a t-HfO2 (001) slab in vacuum (P42/nmc, 6 cation layers) (Miller indices referred to a 3.6 × 3.6 × 5.2 Å cell, 2 HCl adsorbed per 25 Å² surface cell on each side) was studied in one-shot HSE06 on r2SCAN+rVV10 orbitals and geometries (remark: not checked against measurements; sensitive to the arrangement of H), where its change in ionization potential relative to the bare film (from the bulk VBM, averaged over both surfaces) equals 0.89 eV. an unsupported (010) nanosheet comprising 6 cationic layers of m-Hf0.5Zr0.5O2 (P21/c) (alternating Hf and Zr planes, 2 HF adsorbed per 27 Å² cell on each surface) was studied in one-shot HSE06 on r2SCAN+rVV10 orbitals and geometries (remark: not checked against measurements; sensitive to the arrangement of H), where its change in ionization potential relative to the bare film (from the bulk VBM, averaged over both surfaces) equals -0.58 eV. an isolated slab with 5 metal-atom layers built from bulk ferroelectric Pca21 ZrO2 in the (111) orientation (polar axis along c, each face with 1 extra O in peroxide form per 46 Å² surface cell) was studied in one-shot HSE06 on r2SCAN+rVV10 orbitals and geometries (remark: not checked against measurements; it may have no barrier to the lower form; only metastable), where its change in ionization potential relative to the bare film (from the bulk VBM, averaged over both surfaces) equals 0.02 eV. Within one-shot HSE06 on r2SCAN+rVV10 orbitals and geometries, a free-standing (001) film of 6 cation layers cut from θ (C2/m) Al2O3 (indexed on a 11.8 × 2.9 × 5.6 Å cell, 2×1 cell, with 1 NH3 taken up on each face per 34 Å² cell) (remark: not checked against measurements; sensitive to the arrangement of H) is found to have a change in ionization potential relative to the bare film (from the bulk VBM, averaged over both surfaces) of -1.13 eV. an unsupported 6-cation-layer slab model of the brookite TiO2 (100) surface (Miller indices referred to a 9.2 × 5.4 × 5.1 Å cell, 1 HF adsorbed per 28 Å² surface cell on each side) was studied in one-shot HSE06 on r2SCAN+rVV10 orbitals and geometries (remark: not checked against measurements; sensitive to the arrangement of H), where its change in ionization potential relative to the bare film (from the bulk VBM, averaged over both surfaces) equals 0.17 eV. an unsupported (01-12) slab of corundum-type α-Ga2O3 (space group R-3c) containing 8 cation layers (Miller indices referred to a 5.0 × 5.0 × 13.4 Å cell, 3 H2O adsorbed per 27 Å² surface cell on each side) was studied in one-shot HSE06 on r2SCAN+rVV10 orbitals and geometries (remark: not checked against measurements; some molecules are loosely bound and turn easily; sensitive to the arrangement of H), where its change in ionization potential relative to the bare film (from the bulk VBM, averaged over both surfaces) equals 1.02 eV. an unsupported w-AlN(11-20) film (P6_3mc, 10 cation layers) (4 H2O adsorbed on each surface per 27 Å² cell) was studied in one-shot HSE06 on r2SCAN+rVV10 orbitals and geometries (remark: not checked against measurements; some molecules are loosely bound and turn easily; sensitive to the arrangement of H), where its change in ionization potential relative to the bare film (from the bulk VBM, averaged over both surfaces) equals 0.92 eV. Within one-shot HSE06 on r2SCAN+rVV10 orbitals and geometries, a free-standing (110) film of 4 cation layers cut from rutile (P42/mnm) GeO2 (2×1 cell, with 4 H2O taken up on each face per 36 Å² cell) (remark: not checked against measurements; some molecules are loosely bound and turn easily; sensitive to the arrangement of H) is found to have a change in ionization potential relative to the bare film (from the bulk VBM, averaged over both surfaces) of -2.20 eV. Within one-shot HSE06 on r2SCAN+rVV10 orbitals and geometries, an unsupported (100) thin film of fluorite-structured CeO2 (Fm-3m) with 6 cation layers (4 H2O adsorbed on each surface per 29 Å² cell) (remark: not checked against measurements; some molecules are loosely bound and turn easily; sensitive to the arrangement of H) is found to have a change in ionization potential relative to the bare film (from the bulk VBM, averaged over both surfaces) of -0.27 eV. an unsupported ultrathin film of rutile-phase SnO2 (P42/mnm) consisting of 6 cation planes parallel to (101) (with 1 NH in place of 1 O per face in a 27 Å² surface unit cell) was studied in one-shot HSE06 on r2SCAN+rVV10 orbitals and geometries (remark: not checked against measurements; sensitive to the arrangement of H), where its change in ionization potential relative to the bare film (from the bulk VBM, averaged over both surfaces) equals -0.98 eV.